DFT results

We ran DFT (r2SCAN) on gold (under uniaxial strain of +1.2% in the [110] direction) and found that its density of states within about 0.2 eV of the Fermi level is 0.271 states/eV per atom and its mean Fermi velocity is 14.24 10⁵ m/s.
We ran optB88-vdW on In₄BN₄Sb (space group R3m) and found that its density of states within about 0.2 eV of the Fermi level is 0.128 states/eV per atom.